Computed values

RhC6N6H3 (P-31m), -2.4% biaxial strain in the (0001) plane / GLLB-SC (remark: doubtful) / directionally averaged hole effective mass (harmonic mean) 3.028 mₑ
Ca2Li2STeF2 (#99) / r²SCAN+rVV10 / directionally averaged hole effective mass (harmonic mean) 0.586 mₑ / median optical transition energy 6.489 eV
Mg2YSbO6 (#146), strained +2.4% in shear between [0001] and [1-100] / TASK (remark: doubtful) / directionally averaged hole effective mass (harmonic mean) 4.803 mₑ
WSSe (P-6m2), -0.5% biaxial strain in the (0001) plane / DFT (LDA) / directionally averaged hole effective mass (harmonic mean) 0.774 mₑ